Simulation summary

## aqueous cleavage of the Zn-O bond of Zn(OH)(H2O)2-OZn(OH)(H2O)2 (a cluster model of an oxide of In, Ga, Zn or Sn, such as IGZO or ITO) by water (helped by NH3), 3 additional explicit water molecules, 1 M etchant, hydrolysis
ωB97M-V/SMD//B3LYP-D4 results
remark: this method missed its lab check; includes the metal's uptake of water; the metal may hold too few waters; forms with a further bridge, which can be much lower, were left out
electronic energy of the Zn–O bond-breaking TS with respect to the isolated reactants: -59.2 kJ/mol

## aqueous silicon–hydrogen bond oxidation in the SiH(GeH<sub>3</sub>)<sub>2</sub>–H cluster model of SiGe with H<sub>2</sub>SO<sub>5</sub> as the oxidant, 3 extra explicit H2O, preassociated etchant at 1 mol/L, concerted oxidation
ωB97M-V/SMD//B3LYP-D4 results
remark: this method missed its lab check; probably too high, as this functional overestimates saddles with a long O-O bond
electronic energy of the transition state relative to the separated reactants (Si-O forms, H-O forms, Si-H breaks, O-O breaks and H transfer): 99.3 kJ/mol